compound, space group, system, theory, remark, result
isolated iridium adatom on the (0001) surface of ruthenium subjected to 3% tensile biaxial strain, -, -, PBEsol, not checked against measurements, hopping diffusion barrier in the easiest direction 0.706 eV
RP-type layered perovskite Sr₂HfO₄, -, "stress-free, space group P42/ncm, the ideal Ruddlesden-Popper cell's axes a ≤ b, single domain at 0 K and fixed strain", PBEsol, not checked against measurements, permittivity between fields of ±1 MV/cm (along b) 23.7; polarization induced by 1 MV/cm (along b) 2.01 μC/cm²; energy density stored at 1 MV/cm (along b) 1.01 J/cm³
TaN, P-6m2, "interstitial He, under 1 bar of He, if no compound forms", r2SCAN, not checked against measurements, log10 of the solubility in He atoms per host atom (100 °C) -77.8; log10 of the solubility in He atoms per host atom (400 °C) -46.2; log10 of the solubility in He atoms per host atom (800 °C) -31.7
proton dissociation step [Fe(H₂O)₆]^2+ <=> [Fe(OH)(H₂O)₅]^+ + H^+ in water, -, -, ωB97M-V/SMD//B3LYP-D4 with no outer waters and a literature proton hydration energy, this method missed its lab check; the method's mean absolute error on like measurements is 4.1 log units, pKa at 25 °C 6.5; standard Gibbs energy of reaction at 25 °C 36.9 kJ/mol
isolated system of one neutral potassium atom and one neutral rhenium atom, -, lowest electronic state identified, scalar-relativistic r2SCAN, -, highest occupied orbital energy (1.3 Å apart) -3.86 eV; highest occupied orbital energy (1.4 Å apart) -3.76 eV; highest occupied orbital energy (1.5 Å apart) -3.94 eV; highest occupied orbital energy (1.6 Å apart) -3.82 eV; highest occupied orbital energy (1.8 Å apart) -3.73 eV; highest occupied orbital energy (2 Å apart) -3.45 eV
tetragonal P42/nmc Hf₀.₅Zr₀.₅O₂ with C substituting 6.25% of the cations, -, "zero stress, one Hf₁₅Zr₁₅C₂O₆₄ special quasirandom structure (SQS)", PBEsol, "not checked against measurements; the tetragonal cell is distorted, and is tetragonal only on average", mean optical permittivity 5.16
HNEt2 adsorbed on bare Co(0001), -, "molecular adsorption, coverage 1.19 nm⁻²", vdW-DF2, -, shortest bond from adsorbate N to surface Co 2.28 Å
"a-InGaZnO₄ (low density, 5.24 g/cc)", -, "H atom (of a hydroxyl; nearest O at 0.975 and 2.17 Å; its O has Zn at 2.11 Å (which has 4 O), In at 2.28 Å (6 O), In at 2.37 Å (6 O)) at interstitial H (charge +1; as a hydroxyl; nearest metals Zn at 2.5 Å, Zn at 2.5 Å, In at 2.8 Å, In at 2.8 Å and Ga at 2.9 Å)", r2SCAN, "such values missed their lab check, which had only other elements; a learned potential made the glass; includes a lasting rearrangement of the glass", quadrupole coupling C_Q of ²H 0.272 MHz; field-gradient asymmetry η 0.02
gas-phase dissociative ionization e⁻ + Te(iPr) → Te + iPr⁺ + 2 e⁻, -, -, B2GP-PLYP-D3(BJ)//ωB97X-D3(BJ), not checked against measurements; a structure keeps a stray imaginary mode, thermochemical threshold energy at 0 K 9.38 eV
rutile TiO2 with 1 Mg for Ti and 2 interstitial H in 16 formula units, -, "lowest arrangement found, stress-free, space group P-1", r2SCAN+rVV10, not checked against measurements; the rutile cell can't hold a distortion that may lower it, calculated band gap 2.41 eV
gas-phase ion-pair formation e⁻ + SiBr(NMe2) → Si(NMe2)⁺ + Br⁻ + e⁻, -, -, r2SCAN-D4//ωB97X-D3(BJ), not checked against measurements, thermochemical threshold energy at 0 K 7.06 eV
Sr-doped polar orthorhombic ZrO₂ (Pca2₁) with Sr on 3.12% of cation sites and charge-compensating vacancies on 1.56% of O sites, -, "ε_biax = +2%, (111) film, one Zr₃₁SrO₆₃ SQS, monodomain, axes: 1 long, 3 along P (P = 0 in fluorite)", r2SCAN, not checked against measurements, piezoelectric constant e33 -1.37 C/m²; piezoelectric constant e31 -2.60 C/m²; piezoelectric constant e32 -2.16 C/m²; piezoelectric constant e15 -0.50 C/m²; piezoelectric constant e24 0.63 C/m²
atomic H adsorbed on Rh(211) precovered with 9.4 NH per nm², -, 1.07 nm² cell, r2SCAN+rVV10//rev-vdW-DF2, the same calculation in rev-vdW-DF2 missed its lab check on clean surfaces; the slab's lower magnetic state isn't used, formation energy (against H2(g)) -0.50 eV; change in adsorption energy from the clean surface (positive if weaker) 0.17 eV
perovskite SrTiO₃ with 1 Ti replaced by Zr in a supercell of 4 formula units, -, "epitaxial (111) film, misfit strain 0%, P1 symmetry, a ≤ b ≤ c in pseudocubic notation", r2SCAN+rVV10, not checked against measurements; for one orientation of the dopants; omits the quantum motion that keeps real SrTiO3 non-polar; includes local shifts around the defects, mean polar displacement of Ti along a 0.044 Å; mean polar displacement of Ti along b 0.042 Å; mean polar displacement of Ti along c 0.083 Å
"rearranged, fluorinated (110) surface of rutile TiO₂ with terminal and bridging fluorine, after adsorbing 0.9 molecules of HF per square nanometer", -, 1.15 nm² surface cell, r2SCAN+rVV10, from a provisional projection; sensitive to the slab's thickness, mean F-Ti ICOHP (added F bonded to 1 Ti) -6.46 eV; mean F-Ti bond order ICOBI (added F bonded to 1 Ti) 0.97
monoclinic HfO2, P21/c, "interstitial Au, charge +2, spin 1/2, about Ci symmetry, nucleus: Hf with 7 O at 2.02 to 2.26 Å and 1 Au at 2.61 Å, 2.61 Å from the atom with the most spin, mean of 2 alike", HSE06, this charge is never the stable one, net spin on the atom (in its Voronoi cell) -0.008 electrons; net p spin on the atom (in its PAW sphere) -0.001 electrons; net d spin on the atom (in its PAW sphere) -0.006 electrons
barium metal, Cmcm, "geometry optimized at the r²SCAN level, axis convention a < c < b", LAK + Boltzmann transport with a constant mean free path, the same calculation in r2SCAN missed its lab check; the structure isn't fully relaxed; the lattice has imaginary phonons at 295 K in one or more functionals, apparent carrier density from the size of the mean Hall coefficient at 295 K 0.558 ×10²² cm⁻³; Hall mobility at 295 K per nm of mean free path 3.35 cm²/(V s)
HfO₂/SiO₂ (La-doped) on Si(001), -, mean line of the regular O atoms inside the amorphous HfO2 in a stack, PBEsol ΔSCF on HSE06 geometries, one small model of the interface; includes this model's interface dipole, core-level O 1s binding-energy shift (relative to the mean line inside the amorphous SiO2 on the channel's upper face) -2.09 eV
β-silicon nitride, -, "Ge–vacancy defect pair (GeSi–VN), N sublattice position coordinated by 3 Si atoms, mean separation 1.73 Å, total spin magnetization 0 μB (charge state +3), 1 μB (charge state +2)", r2SCAN, "one charge is never the lowest (negative U); one vibration describes it poorly; one charge would lose its carrier to a band; from an extrapolated curve; such barriers missed their lab check, and real ones can be far lower", Marcus capture barrier (electron capture at charge +3) 1.57 eV; Marcus capture barrier (hole capture at charge +2) 0.54 eV
CH₃OH* → CH₃O* + H* on Mo(110) precovered with 6.2 Br/nm², -, surface cell area 1.12 nm², harmonic transition-state theory on r2SCAN+rVV10//rev-vdW-DF2, the same calculation in rev-vdW-DF2 missed its lab check on clean surfaces' barriers; any barrier to entering the layer is left out, "log10 of the reaction probability per collision from the gas (300 °C, if the layer doesn't block it) 0.0"
gas-phase dissociation Sn(CH2SiMe3)Cl3 → Sn(CH2SiMe3)Cl2 + Cl, -, -, r2SCAN-D4//ωB97X-D3(BJ), not checked against measurements, bond dissociation energy at 0 K 3.67 eV
a-Al₂O₃ (7.2 OH/nm²), -, "reaction O-H* + MoO2Cl2 → O-MoO2Cl* + HCl at a full inhibitor layer of hexamethyldisilazane (bound by SiMe3(NHSiMe3) + H* → SiC3H9* + SiC3H11N; 2.7 per nm²), 1.11 nm² supercell", r2SCAN+rVV10, not checked against measurements; one patch of a glass that a learned potential made; the slab has a lower form, reaction energy (from the separated reactants to the separated products) 0.27 eV
surface decomposition of SiCl₂I₂* to SiCl₂I* + I* on the Si termination of TaSi₂(101̄2), -, -, RPBE//rev-vdW-DF2, "the reactant is unbound in this method, so this means little", activation barrier from the adsorbed reactant 0.25 eV
ordered Ga₀.₁₂₅Al₀.₈₇₅N, Cm, "substitutional Fe impurity at the Ga site (FeGa), ordered alloy", DD-RSH-CAM, -, "distance from the Fe atom to its nearest neighbour, N (charge +1) 1.92 Å; displacement of the Fe atom from the lattice site (charge +1) 0.05 Å; distance from the Fe atom to its nearest neighbour, N (charge 0) 1.96 Å; displacement of the Fe atom from the lattice site (charge 0) 0.01 Å; distance from the Fe atom to its nearest neighbour, N (charge -1) 2.04 Å; displacement of the Fe atom from the lattice site (charge -1) 0.02 Å"
pristine W(110), -, "reaction HfCp2Me2 → Hf(C5H5)2Me* + Me* (HfCp2Me2 = bis(cyclopentadienyl)dimethylhafnium) at a full inhibitor layer of pyridine (bound by pyridine → C5H4N* + ½ H2; 4.7 per nm²), 1.48 nm² supercell", r2SCAN+rVV10, the reference layer relaxed to a lower form, reacting Hf-C distance at the transition state 3.17 Å; reacting C-W distance at the transition state 3.79 Å
gas-phase DEA channel W(CO)₃(NH₃) + e⁻ → W(CO)₂(NH₃)⁻ + CO, -, -, B2GP-PLYP-D3(BJ)//ωB97X-D3(BJ), not checked against measurements, thermochemical threshold energy at 0 K 2.19 eV
2H-aluminum nitride, -, "S–vacancy defect pair (SN–VAl), defect charge of -2", r2SCAN, "such values missed their lab check, which had only other elements", initial-state Al 2p binding-energy shift from the perfect crystal (mean over 2 atoms 3.7 Å from the defect's centre) -1.38 eV
(0001)-oriented wurtzite Al₀.₆₇Sc₀.₃₃N between shorted (111)-oriented platinum electrodes, -, "8 cation planes thick, ordered alloy with zigzag chains of the rarer cation, fcc Pt strained to fit the film, abrupt single-domain model, with 1/3 H added for each outermost cation at its top interface, polarized away from the top interface", r2SCAN+rVV10, the same calculation in HSE06 missed its lab check, electron barrier (interface that the polarization points away from) 2.00 eV; electron barrier (interface that the polarization points toward) 2.18 eV; hole barrier (interface that the polarization points away from) 1.36 eV; hole barrier (interface that the polarization points toward) 1.17 eV
amorphous oxide with a metal composition of In:Ga:Zn = 1:2:1, -, "O atom (neighbours Ga at 1.83 Å (which has 4 O), Ga at 1.89 Å (4 O), Zn at 1.92 Å (4 O); 2.41 Å from the defect) at an O vacancy (charge 0; the missing O was bonded to 3 Ga; nearest metals Ga at 1.5 Å, Ga at 1.7 Å, Ga at 2.6 Å, Ga at 3.4 Å and Zn at 3.4 Å)", HSE06 on r2SCAN geometries, such values missed their lab check; a learned potential made the glass, quadrupole coupling C_Q of ¹⁷O 5.12 MHz; field-gradient asymmetry η 0.49
Si in place of Hf at the head-to-tail 90° domain wall on (011) in polar orthorhombic (Pca21) HfO2, -, "a twin that exchanges b and c, by the operation (a,c,b), charge 0, defect at (0, 0, 0) of the non-polar parent's cell, one defect per 74 Å² of wall, wall moving with oxygen staying in its cation tetrahedron", r2SCAN on r2SCAN+rVV10 geometries, not checked against measurements; the wall slides freely from some places; only estimated from the clean wall's barrier, highest overall climb for the wall to pass the defect (easier direction) 0.636 eV; highest overall climb for the wall to pass the defect (harder direction) 0.637 eV
gaseous AlH(SiH3), -, name: hydrido(silyl)aluminium, ωB97M-V//ωB97X-D3(BJ), -, Al 3p share of the extra electron's orbital in the relaxed anion 45 %; Al 3s share of the extra electron's orbital in the relaxed anion 31 %; Si 3p share of the extra electron's orbital in the relaxed anion 9 %; H 1s share of the extra electron's orbital in the relaxed anion 8 %; share of the extra electron's orbital in the relaxed anion that lies outside the free atoms' occupied shells 5 %; root-mean-square radius of the extra electron's orbital in the relaxed anion 2.2 Å
dissociation of GeF₂I₂ into GeFI₂ and F in the gas phase, -, -, CCSD(T)//ωB97X-D3(BJ), not checked against measurements, bond dissociation energy at 0 K 5.05 eV